1. pristine Pt(111) surface, reaction BCl3 → BCl2* + Cl* (dissociative adsorption), surface supercell of 1.07 nm²: transition-state theory on r2SCAN+rVV10 (remark: this method missed its lab check on barriers; its electronic state is in doubt) log10[k(100 °C)/s⁻¹], starting from the adsorbed state 11.6, log10[k(200 °C)/s⁻¹], starting from the adsorbed state 11.9, log10[k(300 °C)/s⁻¹], starting from the adsorbed state 12.1, log10[k(400 °C)/s⁻¹], starting from the adsorbed state 12.2
2. metal–ligand bond scission on Ir(111) (Ir(cyclo[C(CH2)CHCHCHCH])(cod)* → Ir(cod)* + cyclo[C(CH2)CHCHCHCH]*), cod: 1,5-cyclooctadiene: harmonic transition-state theory on r2SCAN+rVV10//rev-vdW-DF2 (remark: the same calculation in rev-vdW-DF2 missed its lab check on barriers; an adsorbate's ring lies on the surface, and has nearly left its metal) log10 of the forward rate constant in s⁻¹ at 200 °C 8.5, log10 of the forward rate constant in s⁻¹ at 300 °C 9.4, log10 of the forward rate constant in s⁻¹ at 400 °C 10.0
3. bare (110) surface of NiAl, ordered monolayer of the carboxylic acid C11H5F17O2 (R-COOH → RCOO* + ½ H2, R = 1H,1H,2H,2H-perfluorodecyl): r2SCAN+rVV10 on rev-vdW-DF2 geometries (remark: not checked against measurements; a small difference, which magnifies errors) grafting energy per additional molecule between grafting densities of 2.47 and 2.89 nm⁻² (negative = favourable) -3.0 eV, grafting energy per additional molecule between grafting densities of 2.89 and 3.46 nm⁻² (negative = favourable) -2.1 eV
4. bare W(110), ordered monolayer of the phosphonic acid C6H7O3P (R-PO(OH)2 → RPO3H* + ½ H2, R = phenyl), 4.04 molecules per nm², 2 per cell: rev-vdW-DF2 (remark: this kind of calculation missed its lab check; a ring has leant over, and binds through its carbons; a proton has passed between the heads, so the equation gives their average form) SAM thickness (uncoated surface's top atom to molecules' top atom, H atoms excluded) 5.4 Å